First-principles data

At the GGA-PBEsol level, K₅PS [No. 123] shows an effective mass of electrons of 0.21 m_e.
At the LDA (VWN) level, Na2LiMoF6 [Fm-3m] shows an effective mass of electrons of 0.58 m_e.
At the GGA-PBEsol level, AgBC4P4 [P-43m] shows an effective mass of electrons of 1.78 m_e.
At the rVV10 level, Te₄Sb₃AsI₄ [No. 8] shows an effective mass of electrons of 0.19 m_e.